Formula  Space group  Case  Functional  Computed bandgap [eV]
ZnCd2Mg2S5  No. 44  (100) facet, 4.0 Å thick layer  GGA-PBEsol  2.6
TiZrN  No. 12  (001) facet, 14.8 Å thick layer  HSE  0.0